Computed values

With r²SCAN, we obtain for Ti substituting for Si at the 90° Si-core basal Shockley partial in hexagonal SiC (silicon carbide) in #186 (4H polytype, Burgers vector 1/3⟨1-100⟩, line along ⟨11-20⟩, glide plane (0001), core structure: glide set, with the double-period reconstruction, one defect per 12.3 Å of line) (remark: not checked against measurements) an ε(0/-1) − E_VBM,bulk at the core of 2.16 eV.